Computed values

H2S adsorbed on bare Cu(100), coverage 0.99 per nm², intact | vdW-DF2 | shortest S-Cu bond length between adsorbate and surface 2.60 Å